Calculated properties

| Compound | Space group | System | Method | Remark | Work function [eV] | observed |
|---|---|---|---|---|---|---|
| Fe2Ni | - | (10-10)-oriented slab, film thickness ~10 Å, {211}-oriented with respect to the parent cubic axes | DFT (LDA) | - | 4.61 | - |
| Ti | Fm-3m | (110) surface, 18.6 Å film | DFT (PBEsol) | - | 3.39 | Ti (P63/mmc): work function = 4.3 eV (approximate value) |
| WN | P63mc | (10-10) surface, 7.5 Å film | DFT (PBE) | - | 4.33 | WN (phase not stated): work function = 5 eV (capacitor top electrode material) |
| Ta3B2 | - | (100)-oriented slab, ~9 Å thick, outermost Ta replaced by Nb | DFT (PBE) | - | 3.94 | - |
| Fe2PBr | P4mm, no. 99 | isolated sheet, 2-layer stack | DFT (LDA) | doubtful | 5.58 | - |
| RuIr | R-3m | (11-20) surface, 8.0 Å film | DFT (PBE) | - | 4.57 | - |
| Sc2InN3 | Immm, no. 71 | (001) facet, 4.8 Å thick layer | DFT (PBEsol) | - | 3.72 | - |
| PtNiSi2 | Pmn21 | (100) surface, 3.5 Å film | DFT (PBE) | - | 4.90 | - |